Calculated properties

DFT-r2SCAN run on Pd4CuGa (C2/m) finished: ⟨dNN⟩ (Ga site, 12-fold coordination) = 2.677 Å